Calculated properties

| compound | space group | functional | result |
|---|---|---|---|
| rhombohedral YTi4N5 | R-3m | r2SCAN meta-GGA | bulk modulus 263 GPa |
| CuGePS | Pca21 | derived from HSE06, and from the study of doping limits (r2SCAN+rVV10, against HSE06's band edges) | span between the two doping limits 1.64 eV |